Calculated properties

compound & symmetry & case & functional & remark & calculated Eg [eV] \\
\hline
LaBiAl2O6 & P-3m1 & - & HSE06 hybrid DFT & - & 3.31 \\
CaSn2Bi2 & R-3m & biaxial ε∥ = -3%, (10-10) plane & r2SCAN meta-GGA & - & 0.00 \\
NaSrLaBr6 & P3 & - & HSE06 hybrid DFT & - & 5.21 \\
SrPd2Si2 & P4/nmm & - & MS2 & - & 0.00 \\
Hf4AlCN4 & I4mm & in the Hf4CrCN4 lattice & r2SCAN meta-GGA & - & 0.00 \\
SrCa3Po4 & Pm-3m & biaxial ε∥ = +0.5%, (110) plane & DFT (PBEsol) & - & 1.26 \\
PbCu2O3 & Cmmm & - & HSE06 hybrid DFT & - & 0.00 \\
TaAg4 & C2/m & - & r2SCAN-L & - & 0.00 \\
Na2MnSiSe4 & P-4 & - & r2SCANh & - & 3.07 \\
RbPtO6I & P312 & in the KPtO6I lattice & TPSSh & - & 3.15 \\
Cd6HgTe7 & R3m & - & vdW-DF2 & doubtful: the gap is so narrow that the bands may be crossed or inverted & 0.06 \\
Ga6AlAs6Sb & R3m & +3% biaxial strain parallel to (11-20), zero out-of-plane strain & BEEF-vdW & - & 0.00 \\
YFeIrSi2 & I-4m2 & +2% biaxial strain parallel to (001), zero out-of-plane strain & HSE06 hybrid DFT & - & 0.00 \\
BeZnSe2 & P1 & - & M06-SX & - & 3.66 \\
Ta2W7 & P-3m1 & - & HSE06 hybrid DFT & - & 0.00 \\
Ca2Zn6SiGe & Amm2 & - & r2SCAN-L & - & 0.00 \\
C2H3AgClN & P2_1/m & - & HSE06+D3 & - & 4.57 \\
LiNi5 & P-62m & - & MS-PBEl & - & 0.00 \\
MgZn2HgS4 & I-4 & - & evGW0@r2SCAN & - & 2.99 \\
Hf6ZrTiN2 & P4/mmm & P4/mmm configuration, 67% heteroatomic pairs & r2SCAN meta-GGA & - & 0.00 \\
LiSc2BiO6 & R3 & R3 order with 12% unlike pairs & PBE0 & - & 2.36 \\
Mg3Al2Se6 & R3 & - & HSE06 hybrid DFT & - & 3.15 \\
SnGeSSe & Pm & +2.25% shear strain between [100] and [001] & HSE06 hybrid DFT & - & 0.66 \\
K2PdTe2 & Cmc2_1 & - & DFT (PBEsol) & - & 0.85 \\